{"compound": "SnFeMn2", "space_group": "F-43m, cubic", "method": "r²SCAN+rVV10", "ΔEf [eV per atom]": 0.1}
{"compound": "SnSiO4", "space_group": "P6_3mc, hexagonal", "method": "DFT-LDA", "remark": "doubtful: it includes the strain energy of another functional's geometry", "ΔEf [eV per atom]": -2.2}
{"compound": "Cd4ZnTe5", "space_group": "I-4", "method": "r2SCAN meta-GGA", "ΔEf [eV per atom]": -0.6}
{"compound": "Ga3AlNi4Ca2", "space_group": "C222, orthorhombic", "method": "MACE-MPA-0 (machine-learned potential)", "ΔEf [eV per atom]": -0.4}
{"compound": "Ta4SeS11", "space_group": "Pm, monoclinic", "method": "r²SCAN+D3(BJ)", "ΔEf [eV per atom]": -1.0}
{"compound": "Fe2RhOsLa4Si8", "space_group": "Cm, monoclinic", "method": "DFT (PBEsol)", "ΔEf [eV per atom]": -0.8}
{"compound": "Zr6C5", "space_group": "C2/m", "method": "DFT (PBEsol)", "ΔEf [eV per atom]": -0.9}
{"compound": "SnNa2I4", "space_group": "Cmmm, orthorhombic", "method": "PET-OMat-S (machine-learned potential)", "ΔEf [eV per atom]": -1.1}
{"compound": "SnAu8", "space_group": "I4/mmm, tetragonal", "method": "r2SCAN meta-GGA", "ΔEf [eV per atom]": 0.0}
{"compound": "PbSnZn2Cu4S8", "space_group": "Pm, monoclinic", "method": "DFT (PBEsol)", "ΔEf [eV per atom]": -0.4}
{"compound": "PbCaSr2S4", "space_group": "P2/m, monoclinic", "method": "DFT (PBEsol)", "ΔEf [eV per atom]": -1.8}
{"compound": "Rh3Ru2OsBa3P6", "space_group": "F222, orthorhombic", "method": "PET-MAD-S 1.6 (machine-learned potential)", "ΔEf [eV per atom]": -1.1}